Computed values

* BiSbV₂O₈ in I4̄, no. 82: TM E_f -1.99 eV per atom
* intermetallic Mg₂AuZn₃ in R3̄m, no. 166: SevenNet-0 (machine-learned potential) E_f -0.28 eV per atom
* VMoSi2Ge2 in Aem2: AM05 (remark: doubtful: it includes the strain energy of another functional's geometry) E_f -0.41 eV per atom
* intermetallic TaW₄Ir₅ in P4/mmm, no. 123: DFT (r2SCAN) E_f -0.36 eV per atom
* intermetallic SrMgZnGa₂ in I4̄m2, no. 119: hybrid DFT (HSE06) (remark: doubtful: it includes the strain energy of another functional's geometry) E_f -0.35 eV per atom
* intermetallic MgAg₃Zn₃ in P6₃/m, no. 176: optPBE-vdW (remark: doubtful: it includes the strain energy of another functional's geometry) E_f -0.08 eV per atom
* CdCu₂GeSe₂Te₂ in Fmm2, no. 42: hybrid DFT (HSE06) E_f -0.37 eV per atom
* La2Lu4IrTe2 in Amm2: DFT (PBEsol) E_f -0.73 eV per atom